CaSr3S4 [P4/mmm], biaxial ε_∥ = +3%, (100) plane | r²SCAN (remark: without LO-TO splitting) | top optical phonon: 260 cm-1
In2Br4ICl [Cm] | rVV10 (remark: without LO-TO splitting) | top optical phonon: 220 cm-1
FeRu3Ga12 [Amm2], biaxially strained by +3.6% in the (001) plane, cell otherwise fixed | GGA-PBEsol (remark: without LO-TO splitting) | top optical phonon: 313 cm-1
CsLiTe [P4/nmm] | GGA-PBEsol (remark: without LO-TO splitting) | top optical phonon: 312 cm-1